Calculated properties

As1 Ga3 Mo3 Si2(201̄) surface [C2, monoclinic] by RPBE => RPBE adsorption energy of H -0.26 eV
Zn7MnV16O48 [C2/m], (001) surface by r2SCAN meta-GGA (remark: may be polar) => surface energy γ 1.20 J/m²
Ce1 La2 O10 Ti2 Y1 [Pm, monoclinic], He in an interstitial position by r2SCAN meta-GGA => binding energy E_b of one inserted He atom -0.50 eV, relaxation volume of one He interstitial 3.6 Å3, change in total magnetization of the cell upon insertion of one He atom 0.00 Bohr magnetons
Ni1 Rh8 [I4/mmm, tetragonal] by r2SCAN meta-GGA => maximum local moment m_max 0.76 Bohr magnetons, magnetization 0.00 T, magnitude of the spin polarisation of the Fermi-level density of states 0.00 %, energy by which FM order is favored over the best competing order -14 meV per magnetic atom
Ga3AsSe3 [Cm] by HSE06 hybrid DFT => calculated band gap 1.31 eV; vs measured: Ga2.25As0.75Se2.25 (alloy, sphalerite, F-43m): band gap = 1.7 eV (conductivity and Hall vs temperature)
Os1 Sc1 W1(211) surface [Imma, orthorhombic] by r2SCAN meta-GGA => surface energy γ 2.72 J/m²
Co3 Ge2 S2 [R3̄m, rhombohedral] by r2SCAN meta-GGA => ΔH_f -0.17 eV atom⁻¹
Hf2 N1 Tl2 [P3̄m1, trigonal] by r2SCAN meta-GGA => V/N 19.1 Å3/atom
Ba15Cu8PdW8O48 [Pmm2] by r2SCAN+U => magnetization M 0.00 μB per atom
B1 ScN(100) surface by r2SCAN+rVV10 => surface energy γ 1.59 J/m²
MnTh2N3 [Immm] by r2SCAN meta-GGA => G 111 GPa, Young's modulus 281 GPa
Ca9In2O12 [P1] by r2SCAN meta-GGA => G 65 GPa, Young's modulus 158 GPa
N1 Na1 S25 Ta4 Ti9 [P1, triclinic] by r2SCAN meta-GGA => mass per unit volume 3.77 g/cm3, signed distance to the hull of all other phases (positive above) 19 meV/atom, atomization energy per atom 5.26 eV atom⁻¹, DOS(E_F) 0.38 per eV per atom
Cd2 Nb2 O7 [Fd3̄m, cubic] by r2SCAN meta-GGA => G 86 GPa, Young's modulus 221 GPa
Ba1 Ga4 O7 [C2/c, monoclinic] by HSE06 hybrid DFT => calculated min. direct gap 4.25 eV
Ag3 Al4 C2 Ta4(0001) surface [R3m, rhombohedral] by r2SCAN meta-GGA (remark: on (0001), next to Ag) => E_a(H₂O* dissociation, r2SCAN) 1.50 eV, kinetic barrier to dissociative adsorption of H₂O gas with the r2SCAN meta-GGA 1.21 eV, r2SCAN dissociative adsorption energy of H₂O (adjacent fragments) 0.57 eV, E_TS for H₂O dissociation in r2SCAN 1.21 eV
Be8 Ge7 P16 Ti1 [P4̄, tetragonal] by r2SCANh => V/N 17.5 Å3/atom
MoO3 [P63/m] by r2SCAN meta-GGA => mass per unit volume 3.88 g/cm3, signed distance to the hull of all other phases (positive above) 45 meV/atom, atomization energy per atom 5.56 eV atom⁻¹; vs measured: MoO3 (orthorhombic, Pnma): density = 4.692 g/cm³, cohesive energy = 2136 kJ/mol (atomization energy at 0 K)
Br1 Ga1 I2 V1 [Pnma, orthorhombic] by r2SCAN+rVV10 => V/N 30.4 Å3/atom
Zn2P2S6 [P-1] by HSE06 hybrid DFT => magnetization M 0.00 μB per atom
Al1 As4 Ga2 Tl1(102) surface [I4̄, tetragonal] by r2SCAN meta-GGA => surface energy γ 0.64 J/m²
LiGeSeS [P-1] by r2SCAN+D4 => mass per unit volume 3.56 g/cm3, signed distance to the hull of all other phases (positive above) 22 meV/atom
C3 Ca3 Se1(202̄3) surface [P6̄m2, hexagonal] by r2SCAN meta-GGA (remark: may be polar) => surface energy γ 0.90 J/m²
Co4 Pa1 Sn1 [R3m, rhombohedral] by r2SCAN meta-GGA => mass per unit volume 10.86 g/cm3, atomization energy per atom 4.82 eV atom⁻¹, DOS(E_F) 0.735 per eV per atom